First-principles data

When V_O near the nitrided SiO₂/polar-face 4H-SiC interface (5.4 Å into the amorphous SiO2 from interface 2, the C face, (000-1), of 4H-SiC against nitrided SiO2, at a site bonded to 2 Si, Fermi level at the VBM of 4H-SiC, against O2 molecules) is calculated with HISS (remark: one site in one model; a lower state of another sort isn't counted; not checked against measurements), the formation energy of the defect with charge q = +1 is 5.34 eV. When interstitial Ni in beta-MoSi2 (P6222) (with the pure elements as reservoirs) is calculated with HSE06 (remark: an unsure finite-size correction; a lower state may be missing; a hybrid suits this metal reservoir poorly; not checked against measurements), the E_form (EF at midgap) is 1.82 eV, the thermodynamically stable charge state at EF = E_VBM + Eg/2 is 0.00 e and the formation energy E_f of the defect with charge 0 for a Fermi level at the top of the valence band is 1.82 eV. When gaseous AlMe(nBu) (name: butyl(methyl)aluminium) is calculated with binary-encounter-Bethe (BEB) theory on Hartree-Fock orbitals with an ωB97M-V threshold (remark: not checked against measurements), the total cross section for ionization by electron impact at 8 eV is 0.439 Å², the total cross section for ionization by electron impact at 10 eV is 0.975 Å², the total cross section for ionization by electron impact at 12 eV is 1.63 Å², the total cross section for ionization by electron impact at 15 eV is 3.29 Å², the total cross section for ionization by electron impact at 20 eV is 7.21 Å² and the total cross section for ionization by electron impact at 30 eV is 12.6 Å². When gaseous MoCl3(NMe2)⁻ (quartet, anion of: trichloro(dimethylamido)molybdenum) is calculated with PBE0-D3(BJ)//ωB97X-D3(BJ), the electronic energy difference E(doublet) − E(quartet) is 0.57 eV. We ran r2SCAN+rVV10//rev-vdW-DF2 on MoCp adsorbed on Si-terminated Mo5Si3(110) (remark: the same calculation in rev-vdW-DF2 missed its lab check) and found that its formation energy relative to Mo(s), CH₄(g) and H₂(g) is 4.78 eV. We ran PBE0-D3(BJ) on the gas-phase reaction NbO(NEt2)3 → NbO(NEt2)2 + NEt2 and found that its d(Nb-N) to the leaving ligand in the reactant is 2.001 Å, its Wiberg-Mayer bond order to the leaving group (total) is 0.93, its relaxed force constant of the cleaved bond, before cleavage is 302 N/m, its QTAIM charge of the leaving ligand in the reactant is -0.51 e and its electronic dissociation energy with fragments kept at their geometries in the reactant is 389 kJ/mol. We ran r2SCAN ΔSCF on La(Al) in alpha-aluminium oxide (R-3c, no. 167) (charge 0, atom: Al with 6 O at 1.89 to 1.94 Å, 3.1 Å from the defect) (remark: such values missed their lab check, which had only other elements) and found that its ΔEB(Al 2p) relative to the perfect crystal is -0.25 eV, its initial-state contribution to the Al 2p core-level shift relative to the perfect crystal is -0.23 eV and its final-state contribution to the Al 2p core-level shift relative to the perfect crystal is -0.02 eV. We ran transition-state theory on ωB97M-V//r2SCAN+rVV10 on the reaction O-H* + Ru(EtCp)(NC4H4) → O-Ru(NC4H4)* + EtCpH (Ru(EtCp)(NC4H4) = (ethylcyclopentadienyl)(pyrrolyl)ruthenium) on hydroxylated m-ZrO₂(-111) with 4.5 × 10¹⁴ bridging OH/cm² (1.33 nm² surface unit cell, gas-phase pressure of 10 Pa) (remark: r2SCAN+rVV10 missed its lab check on sticking probabilities; a higher saddle may lie on the way; an upper limit; with estimated vibrations) and found that its log10(r_net / s⁻¹) per site at 150 °C, competing reactions neglected is -18.8, its log10(r_net / s⁻¹) per site at 250 °C, competing reactions neglected is -12.0, its log10(r_net / s⁻¹) per site at 350 °C, competing reactions neglected is -8.4 and its log10(r_net / s⁻¹) per site at 450 °C, competing reactions neglected is -6.9.